DFT results

ZnFeSi2O6 in C2/c by r2SCAN+U => net magnetic moment per magnetic atom with unconstrained spin directions 0.00 Bohr magnetons